| crystal | space group | system | functional | remark | result |
|---|---|---|---|---|---|
| cubic Y2O3 | Ia-3 | complex formed by substitutional hafnium on the yttrium site and substitutional aluminum on the yttrium site (Hf_{Y}–Al_{Y}), q = +1, sites: Y (6 O at 2.25–2.33 Å) and Y (6 O at 2.28 Å) | DFT-r2SCAN | - | Bader charge on a single Y atom at 4.6 Å from the defect centre 2.20 e |
| hexagonal MoP | P-6m2 | yttrium diffusing by the vacancy mechanism, substituting for Mo, as a complex with a vacant Mo site | DFT-r2SCAN | a structure wasn't relaxed in its final electronic state | yttrium Bader net charge in the minimum-energy state 1.59 e; Y magnetic moment in the lowest-energy configuration 0 μ_B; defect relaxation volume in the ground state 10.7 Å^3; shortest Y-P distance in the lowest-energy state 2.60 Å; shortest Y-Mo distance in the lowest-energy state 3.21 Å |
| cubic IrAl | Pm-3m | substitutional yttrium on the iridium site (Y_{Ir}) | DFT-r2SCAN | - | QTAIM atomic charge q(Y) 1.39 e; local magnetic moment on Y 0 μ_B; relaxation volume ΔV_rel 14.9 Å^3; closest Y-Al contact 2.75 Å; closest Y-Ir contact 2.96 Å |
| one Y atom on suspended single-layer 1H-MoSe2 with two adjacent Se2 double vacancies, each an empty column | - | adsorbed state, relaxed | r2SCAN+rVV10 | - | electrons lost by Y according to Bader charge analysis 1.63 e; Y magnetic moment (Hirshfeld) 0.01 μ_B; net spin moment 1 μ_B; shortest yttrium–molybdenum distance 2.81 Å; shortest yttrium–selenium distance 2.83 Å |